Simulation summary

With HISS, we obtain for the (O_i–H_i) defect complex in monoclinic HfO2 (μ_tot(q = -2) = 1 μB, μ_tot(q = -3) = 0 μB, q = -3 in a metastable atomic configuration) (remark: one charge is never the lowest (negative U); the pair isn't bound at some charges; one vibration describes it poorly; the host also self-traps holes; such barriers missed their lab check, and real ones can be far lower) a ΔEb for hole capture, q = -3 (classical, from potential energy curves along the configuration coordinate) of 0.83 eV.
Calculations on a Zn atom (bonded to 3 O; to 4 O without the defect; 1.49 Å from the defect) at an O vacancy (charge 0; the missing O was bonded to 1 Ga and 2 Zn; nearest metals Ga at 1.5 Å, Zn at 1.5 Å, Zn at 1.8 Å, Ga at 3.1 Å and Zn at 3.2 Å) in amorphous oxide of Ga and Zn in the atomic ratio 1:5 with r2SCAN meta-GGA (remark: not checked against measurements; a learned potential made the glass; with the core hole its sign may differ) yield an initial-state zinc 1s core-electron binding energy minus its mean value in the film without defects of 0.84 eV and an initial-state Zn 1s core-level binding energy shift relative to the same atom in the defect-free structure of 1.02 eV.
Calculations on adsorbed Rh(CH2CHCH2)3 on Rh(111) with preadsorbed O at 10.2 atoms/nm² (A = 1.57 nm²) with RPBE//rev-vdW-DF2 (remark: the same calculation in rev-vdW-DF2 missed its lab check on clean surfaces; an adsorbed state may be short-lived) yield a binding energy to the surface (negative if bound) of 0.26 eV.
Calculations on a surface Zn atom (bonded to 3 O; 1.5 Å below the adsorbate-free surface's top heavy atom) beside reacted AlMe3 (split into C2H6Al (on O) and CH3 (on Zn)) on hydroxylated wurtzite ZnO(0001), with 5.6 bridging OH per nm² (coverage 0.92 per nm²) with PBEsol ΔSCF on r2SCAN+rVV10 geometries (remark: its lab check passed, but had no case like this; the slab has an unscreened polarization field; the slab's own field lowers the top's lines by roughly 0.2 eV against the substrate's; other products may be lower) yield a Zn 2p3/2 binding energy shift relative to the substrate peak of 0.57 eV.
Calculations on a single Mo atom adsorbed on a pseudomorphic Pd bilayer on W(110) with r2SCAN+rVV10 (remark: this method missed its lab check on metal adatoms; the added element's arrangement is assumed; one such structure, met by chance) yield an adsorption energy from the free atom, once it has entered or rearranged the surface of -4.652 eV.
Calculations on V_O near the a-SiO2/β-Ga2O3(-201) interface (1.2 Å into the β-Ga2O3 from interface 2, at a site bonded to 3 Ga + 1 Si) with HISS (remark: one site in one model; a metastable level in HSE06; not converged with the cell's size; the same calculation in HSE06 missed its lab check) yield a (+2/+1) defect level above EV of β-Ga2O3 of 4.54 eV.
With rev-vdW-DF2, we obtain for H2 adsorbed on the CH3-precovered Al-terminated Al3Ta(110) surface (8.6 CH3/nm²) (A = 1.4 nm²) (remark: the layer has a lower arrangement that the search missed) a H–H bond length in the adsorbate of 0.75 Å.
With LAK on r2SCAN geometries, we obtain for an O atom (bonded to 2 In, 1 Ga and 1 Zn; 3.38 Å from the defect) at an O vacancy holding one H (charge +1; as H on metal; the missing O was bonded to 2 In, 1 Ga and 1 Zn; nearest metals Ga at 1.8 Å, Zn at 2.1 Å, In at 2.2 Å, In at 2.5 Å and In at 3.4 Å) in a-InGaZnO (In:Ga:Zn = 3:2:1) (remark: such values missed their lab check; a learned potential made the glass) a C_Q(¹⁷O) of 1.43 MHz.
Calculations on H loss from Si3H8* to give SiH3SiHSiH3* and H* on the Si-terminated (111) facet of NiSi2 already carrying 15.6 Ni adatoms per nm² (A = 1.15 nm²) with rev-vdW-DF2 (remark: not checked against measurements; an adsorbate has partly split; it may split as it lands; the surface itself rearranges; an adsorbed state may be short-lived) yield a reaction energy E_rxn, non-interacting separate adsorbates of 0.42 eV.
With RPBE//r2SCAN+rVV10, we obtain for the ligand transfer F* + TiBr4 → Br* + TiFBr3, which hands Br to a top La atom (originally bonded to 9 F) on LaF3(0001) (1.33 nm² cell) (remark: r2SCAN+rVV10 missed its lab check on barriers; a higher saddle may lie on the way; other bonds change too; the saddle may be that of another motion) a forward activation barrier starting from the adsorbed reactant of 0.34 eV, a TS energy relative to separated reactants of 0.65 eV, an energy barrier of the back reaction from the adsorbed products of 0.53 eV and a highest overall barrier between any state and a later state, with the desorption step counted of 0.65 eV.
Calculations on an O atom (bonded to 3 In and 1 Zn at 2.10 to 2.26 Å) in a-InGaZnO (In:Ga:Zn = 2:1:3) (defect-free, melt-quenched sample 5) with r2SCAN meta-GGA (remark: such values missed their lab check; a learned potential made the glass) yield a C_Q(¹⁷O) of 2.62 MHz and an asymmetry parameter η of the electric field gradient tensor of 0.34.
Calculations on the reaction Ru(EtCp)(dmpd)* + O* → Ru(cyclo[C(CH2CH3)CCHCHCH])(dmpd)* + OH* on Ru(10-15) precovered with 5.9 O per nm² (1.69 nm² cell, dmpd: 2,4-dimethylpentadienyl) with r2SCAN+rVV10//rev-vdW-DF2 (remark: the same calculation in rev-vdW-DF2 missed its lab check on clean surfaces' barriers; the layer rearranges into a higher form than its reference, and a lower one may exist; the barrier may be far too high, as the path may not begin at the reactant's lowest pose; the search may have missed a lower arrangement of the layer) yield an activation energy Ea (reference: reactants adsorbed separately) of 1.66 eV.